Calculations on the neutral Cu vacancy (4-fold site) in Sr2PdCu3Sn4 in P-4m2, No. 115 (30-atom simulation cell, with respect to the elemental phases) with DFT (PBEsol) yield a ΔEf of 0.5 eV.
Calculations on the neutral C vacancy (site 6 of 8) in W3Si5C8 in Pm, No. 6 (64-atom simulation cell, with respect to the elemental phases) with DFT (PBEsol) yield a ΔEf of 2.2 eV.
With DFT (PBEsol), we obtain for the neutral Sc vacancy (site 2 of 3) in MgSc5Pt4 in P4/mmm, No. 123 (40-atom simulation cell, with respect to the elemental phases) (remark: doubtful: a label or description may not fit the structure that was computed) a ΔEf of 1.9 eV.
Calculations on the neutral Cr vacancy in BaCrNiAs2 in I-4m2, No. 119 (25-atom simulation cell, with respect to the elemental phases) with DFT (PBEsol) yield a ΔEf of 0.3 eV.
With SevenNet-l3i5 (machine-learned potential), we obtain for neutral interstitial F in CsHgBiF6 in P312, No. 149 (27-atom simulation cell, with respect to the elemental phases) (remark: doubtful) a ΔEf of -1.8 eV.
With DFT (r2SCAN), we obtain for a neutral Mg vacancy in Mg2ZrO4 in Fd-3m (28-atom cell, from the pure elements) a ΔEf of 9.8 eV.
Calculations on neutral Nb on the Pd site in NbFe4Pd in F-43m, No. 216 (24-atom simulation cell, with respect to the elemental phases) with r2SCAN+rVV10 yield a ΔEf of 0.5 eV.
Calculations on the neutral H vacancy in SrZnBiH in P3m1, No. 156 (36-atom simulation cell, with respect to the elemental phases) with vdW-DF3-opt1 (remark: doubtful) yield a ΔEf of 0.7 eV.
With r2SCAN+SOC, we obtain for the neutral Y vacancy in Y2PdAg in P4/mmm, No. 123 (32-atom simulation cell, with respect to the elemental phases) (remark: doubtful: it includes the strain energy of another functional's geometry) a ΔEf of 1.8 eV.
With r2SCAN+D3(BJ)-ATM, we obtain for neutral Se on the S site (site 2 of 2) in In3Se2S in P3m1, No. 156 (36-atom simulation cell, with respect to the elemental phases) a ΔEf of 0.1 eV.
With DFT (PBEsol), we obtain for the neutral Ni vacancy in Ti2NiAl in P4/mmm, No. 123 (32-atom simulation cell, with respect to the elemental phases) a ΔEf of 1.9 eV.
With r2SCAN+D3(BJ), we obtain for the neutral Cu vacancy (next to 12 Cu) in Cu7Al in Fm-3m, No. 225 (supercell size: 32 atoms, chemical potential limit: Al-rich) a ΔEf of 1.1 eV.